| compound | functional | remark | electron barrier height [eV] | hole barrier height [eV] |
|---|---|---|---|---|
| AlInN<sub>2</sub>(010) [wurtzite (10-10)] with an Os(10-11) overlayer | r2SCAN+rVV10 with HSE06 band edges | this method failed a lab check: a barrier's change between two metals on one substrate | 0.58 | 1.94 |
| RuO<sub>2</sub>/4H-SiC(0001) contact | r2SCAN with HSE06 band edges | this method failed its lab check | 1.75 | 1.38 |